Calculated properties

We ran HSE06 on rhombohedral Mg12B23C (R32, no. 155) (large pair separation) and found that its density of states within about 0.4 eV of the Fermi level is 0.171 states/eV per atom.
When neutral O at an interstitial site in monoclinic FeIr2 (P2_1/m, no. 11) (supercell of 24 atoms) is calculated with r2SCAN, the density of states within about 0.4 eV of the Fermi level is 0.808 states/eV per atom, the spin polarisation near the Fermi level is -1.68 %, the net spin moment of the cell is 1.104 μB and the largest spin moment on one atom is 3.057 μB.
When cubic FeAl2 (Fd-3m, no. 227) is calculated with HSE06, the density of states within about 0.4 eV of the Fermi level is 0.304 states/eV per atom.
We ran LDA on neutral H at an interstitial site in monoclinic Na2MnSnO4 (P2/m, no. 10) (supercell of 32 atoms) and found that its density of states within about 0.4 eV of the Fermi level is 0.083 states/eV per atom, its spin polarisation near the Fermi level is 22.78 %, its net spin moment of the cell is 19.8 μB and its largest spin moment on one atom is 4.742 μB.
We ran LDA on Cd2Zn4S2Te3Se (C2) and found that its density of states within about 0.4 eV of the Fermi level is 0.041 states/eV per atom.
When neutral interstitial S in monoclinic La6NSe3S2 (C2/m, no. 12) (supercell of 36 atoms) is calculated with SCAN+rVV10, the density of states within about 0.4 eV of the Fermi level is 0.382 states/eV per atom.
When monoclinic RuCo5Ni4 (Pm, no. 6) is calculated with HSE06, the density of states within about 0.4 eV of the Fermi level is 0.310 states/eV per atom, the spin polarisation near the Fermi level is -30.59 % and the largest spin moment on one atom is 2.181 μB.
We ran PBEsol on ScNi4Cd (F-43m) and found that its density of states within about 0.4 eV of the Fermi level is 0.821 states/eV per atom.